First-principles data

Ta2MoCo (Fm-3m)
functional: r2SCAN
mean Bader charge (Ta): 0.79 e
mean Bader charge (Mo): -0.86 e
mean Bader charge (Co): -0.72 e

Y4CAs (C2/c, monoclinic)
functional: r²SCAN+rVV10
mean Bader charge (Y): 1.13 e
mean Bader charge (C): -2.44 e
mean Bader charge (As): -2.08 e

Pt4MgGe2 (P4_2/mnm, tetragonal)
functional: r2SCAN
mean Bader charge (Mg): 1.68 e
mean Bader charge (Pt): -0.71 e
mean Bader charge (Ge): 0.58 e

Ti3Ni4Ge2Si2 (Immm)
functional: r2SCAN
mean Bader charge (Ti): 1.43 e
mean Bader charge (Ni): -0.59 e
mean Bader charge (Ge): -0.96 e
mean Bader charge (Si): 0.01 e

Ru2TaTe6 (C2/m, monoclinic)
functional: r²SCAN+rVV10
mean Bader charge (Ru): -0.12 e
mean Bader charge (Ta): 1.31 e
mean Bader charge (Te): -0.18 e

Al2Tl2Sb2O7 (P-3m1, trigonal)
functional: r2SCAN
mean Bader charge (Tl): 0.79 e
mean Bader charge (Al): 2.57 e
mean Bader charge (Sb): 1.86 e
mean Bader charge (O): -1.49 e

Mo3InLiK2O12 (P2_1, monoclinic)
functional: r2SCAN
mean Bader charge (K): 0.89 e
mean Bader charge (Li): 0.92 e
mean Bader charge (In): 2.08 e
mean Bader charge (Mo): 2.73 e
mean Bader charge (O): -1.08 e

HfCo3Si2 (P6/mmm)
functional: r2SCAN
mean Bader charge (Hf): 1.82 e
mean Bader charge (Co): -0.70 e
mean Bader charge (Si): 0.14 e

GaLaSr (Pnma, orthorhombic)
functional: r2SCAN
mean Bader charge (Sr): 1.19 e
mean Bader charge (La): 1.04 e
mean Bader charge (Ga): -2.23 e

Cu3Ni2Sr (Cmcm, orthorhombic)
functional: r2SCAN
mean Bader charge (Sr): 1.36 e
mean Bader charge (Ni): -0.31 e
mean Bader charge (Cu): -0.25 e

IrRh3Ni2 (P4/mmm, tetragonal)
functional: r2SCAN
mean Bader charge (Ni): 0.19 e
mean Bader charge (Rh): -0.10 e
mean Bader charge (Ir): -0.06 e

Al3Co2La (Cmcm, orthorhombic)
functional: r2SCAN
mean Bader charge (La): 1.26 e
mean Bader charge (Co): -2.27 e
mean Bader charge (Al): 1.09 e

GdLa2SbO7 (Imma, orthorhombic)
functional: r2SCAN
mean Bader charge (La): 2.17 e
mean Bader charge (Gd): 2.16 e
mean Bader charge (Sb): 3.05 e
mean Bader charge (O): -1.37 e

SrZnFeP2O8 (P-1, triclinic)
functional: r²SCAN+U
mean Bader charge (Sr): 1.71 e
mean Bader charge (Zn): 1.41 e
mean Bader charge (Fe): 1.52 e
mean Bader charge (P): 3.87 e
mean Bader charge (O): -1.55 e

GaPd7As2 (I4/mmm, tetragonal)
functional: r2SCAN
mean Bader charge (Pd): -0.14 e
mean Bader charge (Ga): 0.68 e
mean Bader charge (As): 0.14 e

BaAgAuZn2 (Imm2)
functional: r2SCAN
mean Bader charge (Ba): 1.30 e
mean Bader charge (Ag): -0.32 e
mean Bader charge (Au): -0.94 e
mean Bader charge (Zn): -0.02 e